formula & system & functional & remark & result \\
\hline
reaction (CH3)2NNH2* → N(CH3)2* + NH2* on Ir(111) precovered with 2.5 Me-amd per nm² & 1.61 nm² cell, Me-amd: N,N'-dimethylacetamidinate & harmonic transition-state theory on RPBE//rev-vdW-DF2 & any barrier to entering the layer is left out; may be too fast, as any rise to the separated fragments isn't counted & log10(s$_{r}$) at 300 °C, with s$_{r}$ the reactive sticking coefficient without blocking by the layer -16.2 \\
the reaction Ni(PF3)4* → Ni(PF3)3* + PF3* on Ni/Si-terminated NiSi(111) & - & harmonic transition-state theory on RPBE//rev-vdW-DF2 & - & log10 of the reaction probability per gas-surface collision at 300 °C -21.8 \\
surface reaction N$_{2}$H$_{4}$(ads) → NH$_{2}$NH(ads) + H(ads) on Mo(110) precovered with 2.3 ethylcyclopentadienyl groups per nm² & periodic surface cell of 1.75 square nanometres & harmonic transition-state theory on r²SCAN+rVV10//rev-vdW-DF2 & the same calculation in rev-vdW-DF2 missed its lab check on clean surfaces' barriers; any barrier to entering the layer is left out & log10(s$_{r}$) at 300 °C, with s$_{r}$ the reactive sticking coefficient without blocking by the layer 0.0 \\
reaction Ru(cymene)(chd)* → Ru(chd)* + cymene* on Ru(10-15) precovered with 0.6 cymene per nm² & 1.69 nm² cell, chd: 1,3-cyclohexadiene, cymene: p-cymene & harmonic transition-state theory on rev-vdW-DF2 & this method missed its lab check on clean surfaces' barriers; the barrier may be far too high, as the path may not begin at the reactant's lowest pose; the search may have missed a lower arrangement of the layer; may be too fast, as any rise to the separated fragments isn't counted & log10(s$_{r}$) at 300 °C, with s$_{r}$ the reactive sticking coefficient without blocking by the layer 0.0 \\
reaction (CH$_{3}$)$_{3}$CNH$_{2}$* → CH$_{3}$C(CH$_{2}$)(CH$_{3}$)NH$_{2}$* + H* on Rh(111) precovered with 1.3 hfac per nm² & 1.57 nm² cell, hfac: hexafluoroacetylacetonate & harmonic transition-state theory on RPBE//rev-vdW-DF2 & any barrier to entering the layer is left out; may be too fast, as any rise to the separated fragments isn't counted & log10(s$_{r}$) at 300 °C, with s$_{r}$ the reactive sticking coefficient without blocking by the layer -8.1 \\
AlH(CH$_{3}$)$_{2}$* dissociation to Al(CH$_{3}$)$_{2}$* + H* on the Al/Ni termination of NiAl(110), Cp-precovered at 2.4 nm⁻² & periodic surface cell of 1.64 square nanometres & harmonic transition-state theory on rev-vdW-DF2 & this method missed its lab check on clean surfaces' barriers; the layer rearranges into a higher form than its reference, and a lower one may exist; the search may have missed a lower arrangement of the layer; any barrier to entering the layer is left out & log10(s$_{r}$) at 300 °C, with s$_{r}$ the reactive sticking coefficient without blocking by the layer 0.0 \\
MoO$_{2}$Br$_{2}$(ads) → MoO$_{2}$Br(ads) + Br(ads) on Si-terminated tetragonal MoSi$_{2}$(112), N(CH$_{3}$)$_{2}$-precovered at 4.0 nm⁻² & periodic surface cell of 1.24 square nanometres & harmonic transition-state theory on RPBE//rev-vdW-DF2 & the saddle has no imaginary mode on a rigid slab; the surface itself rearranges; any barrier to entering the layer is left out; may be too fast, as any rise to the separated fragments isn't counted & log10(s$_{r}$) at 300 °C, with s$_{r}$ the reactive sticking coefficient without blocking by the layer -11.5 \\
surface reaction Si$_{3}$H$_{8}$_ad → SiH$_{3}$SiHSiH$_{3}$_ad + H_ad on Si-terminated TaSi$_{2}$(10$\bar{1}$2) in the presence of 7.9 coadsorbed Br per nm² & periodic surface cell of 1.53 square nanometres & harmonic transition-state theory on RPBE//rev-vdW-DF2 & the layer has a lower arrangement that the search missed; the surface itself rearranges; the layer rearranges into a higher form than its reference, and a lower one may exist; may include a further rebuilding of the surface; only an estimate, as no saddle converged & log10(s$_{r}$) at 300 °C, with s$_{r}$ the reactive sticking coefficient without blocking by the layer -31.2 \\
the reaction SiH3CH3* → SiH2CH3* + H* on Si-terminated CoSi2(111) precovered with 3.4 acac per nm² & 1.49 nm² cell, acac: acetylacetonate & harmonic transition-state theory on rev-vdW-DF2 & this method missed its lab check on clean surfaces' barriers; the layer has a lower arrangement that the search missed & log10(s$_{r}$) at 300 °C, with s$_{r}$ the reactive sticking coefficient without blocking by the layer -11.9 \\